First-principles data

a free-standing (001) film of 2 cation layers cut from polar orthorhombic (Pca21) ZrO2, polar axis c, with 2 H2O taken up on each face per 27 Å² cell; PBEsol on r2SCAN+rVV10 geometries (remark: not checked against measurements; includes the effect of the field from its faces' net charge; it may have no barrier to the lower form; only metastable); surface excess energy per unit area relative to the parent crystal and gaseous H₂O at 0 K, averaged over both sides: -0.150 J/m^2; E_rel w.r.t. monoclinic P21/c bulk and H₂O(g) at 0 K: -72.5 meV per cation
fluorinated monoclinic HfO2(001), with 7.6 bridging F per nm², then modified (O replaced by 2 F: 5.7 per nm²), recoil ejection of F from the surface, kick along the outward normal to the F atom, which has 3 F-Hf bonds to the surface and lies 2.37 Å below the highest atom, 1.06 nm² cell at 0 K; RPBE on r2SCAN geometries (remark: not checked against measurements); unrelaxed removal energy of neutral F (all atoms fixed): 6.57 eV
sapphire (Al₂O₃), interstitial Ir (Irᵢ), charge +2, spin 1/2, about Ci symmetry, nucleus: Al with 6 O at 1.81 to 1.99 Å, 3.75 Å from the atom with the most spin, mean of 2 alike; r2SCAN on HSE06 geometries (remark: the isotropic part lacks core polarization); ²⁷Al Fermi contact coupling A_iso: 9.95 MHz; b(²⁷Al) = (A∥ − A_iso)/2: 1.33 MHz
GaN, Al on the Ga site paired with Li on the Ga site (Al(Ga)–Li(Ga)), charge 0, spin 1, about C1 symmetry, nucleus: Ga with 4 N at 1.93 to 1.95 Å, 1.95 Å from the atom with the most spin, the lower in isotropic coupling's size of 2 such; DFT-HSE06 (remark: the isotropic part lacks core polarization); smallest-magnitude principal value of the ⁶⁹Ga hyperfine tensor: -48.9 MHz; ⁶⁹Ga principal hyperfine coupling constant (second largest in magnitude): -49.9 MHz; largest-magnitude principal value of the ⁶⁹Ga hyperfine tensor: -51.3 MHz
SiO₂(101) (α-cristobalite, 4.9 single silanols/nm²), loss peak (mostly the umbrella of CH3 bonded to Si) in the infrared difference spectrum (after less before, reacting groups only, field normal to the surface, 20 cm-1 line width) of the step O-SiMe3* + MoO2Cl2 → O-MoO2Cl* + SiMe3Cl (earlier: SiMe3(NMe2) binds at O-H and loses NMe2 as HNMe2), 1.6 nm² cell; r2SCAN+rVV10 (remark: such values missed their lab check in r2SCAN+rVV10; the product may have lower forms); vibrational frequency in the harmonic approximation: 1275 cm-1
AlN(0001) with 0.75 F per top-layer Al atom, surface Al atom (bonded to 3 N and F; 1.8 Å below the adsorbate-free surface's top heavy atom) beside intact adsorbed EtSH, coverage 1.00 per nm²; r2SCAN+rVV10 (remark: the slab has an unscreened polarization field; a bond of the surface opens); minimum Al–N bond length: 1.86 Å; length of the longest aluminum–nitrogen bond: 1.91 Å; length of the Al–F bond: 1.92 Å
reaction Ru(cymene)(chd)* + O* → Ru(cyclo[C(CH(CH3)2)CHCHC(CH2)CHCH])(chd)* + OH* on Ru(0001) precovered with 5.0 O per nm², 1.59 nm² cell, chd: 1,3-cyclohexadiene, cymene: p-cymene; rev-vdW-DF2 (remark: this method missed its lab check on clean surfaces' barriers); Ea relative to separately adsorbed reactants: 1.32 eV
H-transfer step from adsorbed CH₂CH(CH)O to the Rh(100) surface, CH₂CH(CH)O* → CHCH(CH)O* + H*; optB88-vdW//rev-vdW-DF2 (remark: the same calculation in rev-vdW-DF2 missed its lab check); ETS − EIS, with the adsorbed reactant as initial state: 0.74 eV